Q: What does HSE give for an In atom (bonded to 7 O at 2.07 to 2.48 Å; 6.4 Å into the amorphous InGaZnO4 from the interface) in a stack of amorphous SiO$_{2}$ film on amorphous InGaZnO$_{4}$ (remark: one small model of the interface)?
A: The IAO partial charge on In in the ground state is 1.17 e.